Calculated properties

With RPBE + a Boltzmann size-effect model, we obtain for L21 Ni₂ZrAl (averaged over orientations, single crystal with fully diffuse surfaces) (remark: not checked against measurements; its bulk resistivity comes from a calculation that missed its lab check; the lattice has imaginary phonons at 295 K in one or more functionals) a square-wire resistivity at 295 K (5 nm wide) of 80.3 μΩ cm, a square-wire resistivity at 295 K (10 nm wide) of 69.3 μΩ cm, a square-wire resistivity at 295 K (20 nm wide) of 64.1 μΩ cm and a square-wire resistivity at 295 K (50 nm wide) of 61.2 μΩ cm.

Calculations on solid Zr(C5H4tBu)2Cl2 (molecular crystal, space group P21, 2 formula units per primitive cell, hypothetical packing copied from the Ti analogue) with PBE0-D4//rev-vdW-DF2 (remark: the same calculation in rev-vdW-DF2 missed its lab check on differences between like compounds) yield a static sublimation energy (no vibrations) of 120.3 kJ/mol, a sublimation enthalpy at 298 K (estimated as the static energy minus 2RT) of 115.3 kJ/mol and a D4 dispersion part of the static sublimation energy of 118.7 kJ/mol.

With HSE06 hybrid DFT, we obtain for Al on Ga's site next to interstitial O in InGaZnO4 (P2/m) (Ga and Zn ordered in rows, charge +1, spin 1/2, about Cs symmetry, nucleus: O with 1 O at 1.31 Å and 2 In at 2.27 Å, part of the defect, 1.31 Å from the atom with the most spin) a net p spin on the atom (in its PAW sphere) of 0.359 electrons.

Calculations on bis(diethylamino)silane adsorbed on a full inhibitor layer of aniline (bound by aniline → C6H6N* + ½ H2; 2.0 per nm²) on bare W(110) (1.48 nm² cell) with transition-state theory on r²SCAN+rVV10 (remark: not checked against measurements; with estimated vibrations) yield a Arrhenius activation energy of molecular desorption (250 °C) of 2.24 eV, a log10 of the prefactor of molecular desorption in s⁻¹ (250 °C) of 20.5, a log10 of the rate constant of molecular desorption in s⁻¹ (150 °C) of -6.2, a log10 of the rate constant of molecular desorption in s⁻¹ (250 °C) of -1.1 and a log10 of the rate constant of molecular desorption in s⁻¹ (350 °C) of 2.3.

Calculations on an O atom (in C6H20HfN3O3Zr; bonded to Zr and Hf) of the adsorbed product of the step Zr-O-H* + Hf(NMe2)4 → Zr-O-Hf(NMe2)3* + HNMe2 (earlier: ZrCl4 binds at O-H and loses Cl as HCl, then H2O replaces the grafted group's Cl with OH, releasing HCl (three times)) on α-cristobalite SiO₂(101) with 4.9 Q³ silanols/nm² (coverage 0.61 per nm²) with PBEsol ΔSCF on r²SCAN+rVV10 geometries (remark: its lab check passed, but had no case like this; the product may have lower forms) yield a core-level O 1s binding energy (from the vacuum level of the adsorbate-free surface, calibrated to one measured line) of 535.69 eV and a core-level O 1s binding-energy shift (relative to the substrate's own line) of -2.25 eV.

Calculations on the reaction C3H9OSi* + H* → C3H10OSi at a full inhibitor layer of methoxytrimethylsilane (bound by SiMe3(OMe) + H* → SiC3H9* + CH4O; 2.5 per nm²) on non-crystalline HfO₂ with 6.7 surface OH groups per square nanometer (1.19 nm² cell) with transition-state theory on HSE06-D3(BJ)//r²SCAN+rVV10 (remark: r2SCAN+rVV10 missed its lab check on layers' densities and losses; one patch of a glass that a learned potential made) yield a Arrhenius activation energy of the forward reaction (250 °C) of 0.70 eV, a log10 of the rate constant of the forward reaction in s⁻¹ (250 °C) of 5.7, a Arrhenius activation energy of desorption of the gaseous product (250 °C) of 1.45 eV and a log10 of the rate constant of desorption of the gaseous product in s⁻¹ (250 °C) of 4.4.

With r²SCAN-D4//ωB97X-D3(BJ), we obtain for an intermediate of the gas-phase abstraction MoO2Br2 + SiH3 → MoO2Br + SiH3Br (doublet, with both the old and the new bonds, off the path) (remark: not checked against measurements) an enthalpy at 298 K relative to the separated reactants of -60.5 kJ/mol.

Calculations on an O atom (neighbours Ga at 1.88 Å (which has 4 O), Zn at 1.96 Å (4 O), Zn at 2.09 Å (4 O), Zn at 2.18 Å (4 O); 2.66 Å from the defect) at an O vacancy (charge +2; the missing O was bonded to 1 Ga and 2 Zn; nearest metals Zn at 2.3 Å, Zn at 2.6 Å, Zn at 2.7 Å, Zn at 2.7 Å and Ga at 3.1 Å) in amorphous Ga-Zn oxide (Ga:Zn = 1:5) with LAK on r²SCAN geometries (remark: such values missed their lab check; a learned potential made the glass; includes a lasting rearrangement of the glass) yield a quadrupole coupling C_Q of ¹⁷O of 3.37 MHz and a field-gradient asymmetry η of 0.29.

With r²SCAN+rVV10, we obtain for one Y atom on free-standing pristine monolayer 1T-HfSe2 (at the transition state for passing through) a distance from the sheet's mid-plane of 0.80 Å, a Bader charge of Y of 1.70 e, a shortest Y-Se distance of 2.69 Å, a shortest Y-Hf distance of 2.87 Å and a deformation energy of the sheet of 4.90 eV.

With r²SCAN + a Boltzmann size-effect model, we obtain for L12 Pt₃Ag ((001) top surface, current along [100], single crystal with fully diffuse surfaces) (remark: not checked against measurements; its bulk resistivity comes from a calculation that missed its lab check) a square-wire resistivity at 295 K (5 nm wide) of 26.3 μΩ cm, a square-wire resistivity at 295 K (10 nm wide) of 18.0 μΩ cm and a square-wire resistivity at 295 K (20 nm wide) of 13.5 μΩ cm.

Calculations on polar orthorhombic (Pca21) HfO2 with Ce on 6.25% of the cation sites ((111) film at -3% biaxial strain, one quasi-random Hf30Ce2O64 cell, single domain, axis 1 the long one and 3 along the polarization as counted from fluorite) with DFT (PBEsol) (remark: not checked against measurements) yield an elastic constant C44 of 89 GPa, an elastic constant C55 of 94 GPa and an elastic constant C66 of 134 GPa.

Calculations on the reaction WO₂S(g) → WOS(g) + O(g) with CCSD(T)//ωB97X-D3(BJ) (remark: not checked against measurements; a ground state's spin is unsure) yield a bond dissociation energy at 0 K of 6.42 eV.